Calculated properties

Within PBEsol, an Al dopant on a Be site in monoclinic SrBeF<sub>4</sub> in P2<sub>1</sub>/c (1/8 substitution) is found to have a total spin magnetic moment of the cell of 1 Bohr magnetons and a maximum local spin moment of 0.093 Bohr magnetons.
Within r²SCAN+rVV10, a Co dopant on a Cu site in tetragonal BeCu<sub>2</sub>SiS<sub>4</sub> in I-42m (1/10 substitution) is found to have a total spin magnetic moment of the cell of 2 Bohr magnetons and a maximum local spin moment of 1.727 Bohr magnetons.
Within LDA, neutral antisite S on the Ga sublattice (next to 1 Ga, 2 S and 1 Se) in a sheet of ordered GaSe<sub>0.5</sub>S<sub>0.5</sub> (32-atom supercell) is found to have a total spin magnetic moment of the cell of 1 Bohr magnetons and a maximum local spin moment of 0.246 Bohr magnetons.
Within r²SCAN+rVV10, a neutral Hg self-interstitial in rhombohedral HgRhF<sub>6</sub> in R-3 (32-atom supercell) is found to have a total spin magnetic moment of the cell of 2 Bohr magnetons and a maximum local spin moment of 0.376 Bohr magnetons.